Computed values

PET-OMat-S (machine-learned potential) predicts that CsRbGa$_2$S$_4$ [C2, monoclinic] has a mixing energy relative to CsGaS$_2$ and RbGaS$_2$ in the C2/c structure of 3.716 meV/atom.